Computed values

barium gallium germanide (Ba4GaGe7) (No. 187) | HISS+SOC (remark: doubtful: the cell and its end members may not have kept one structure) | E_mix (ref. BaGa2 and BaGe2, both P6/mmm): -23.69 meV per atom